Simulation summary

evGW0@r2SCAN run on beta-germanium(IV) nitride (P6_3/m), -1% (10-10) biaxial strain finished: calculated direct band gap = 4.353 eV
r2SCAN run on Cs2Hg3Hf2S8 (P-1) finished: calculated direct band gap = 2.496 eV
PBEsol run on Na2ThAs2 (P-3m1), +2.4% (11-20) biaxial strain finished: calculated direct band gap = 1.443 eV
LDA run on Be2Zn2TeSe3 (Pm), +1% (100) biaxial strain finished: calculated direct band gap = 1.262 eV
GW (G₀W₀@r2SCAN) run on Ca2MgO3 (P-3m1) finished: calculated direct band gap = 6.630 eV
GW (G₀W₀@HSE06) run on GeSi3 (R3m) finished: calculated direct band gap = 2.086 eV
mBJ run on ScGa2AlN4 (P-42m), -2.4% (100) biaxial strain finished: calculated direct band gap = 4.099 eV
mBJ run on BeMg3Te4 (Cm) finished: calculated direct band gap = 3.192 eV
PBEsol run on zinc telluride (P6_422), +0.75% [0001] uniaxial strain finished: calculated direct band gap = 0.520 eV; vs experiment: unstrained ZnTe (F-43m): band gap 2.2 eV (approximate)
CAM-B3LYP run on F (P63/m), at 2 GPa finished: calculated direct band gap = 10.18 eV
HISS run on Zn5Al2S8 (I-4m2) finished: calculated direct band gap = 4.134 eV
HSE06 run on Li3NbS3Te (R3m), -2% biaxial strain in the (0001) plane finished: calculated direct band gap = 3.347 eV
GW (G₀W₀@r2SCAN) run on Al4Te4BrClI2 (P1) finished: calculated direct band gap = 3.754 eV
LC-ωPBE+SOC run on Pb5Sn2S5Se2 (R3m) finished: calculated direct band gap = 3.436 eV
HSE06 run on HgZn3Se4 (R3m) finished: calculated direct band gap = 1.152 eV
DD-r2SCANH run on KBr2 (R-3m) finished: calculated direct band gap = 3.982 eV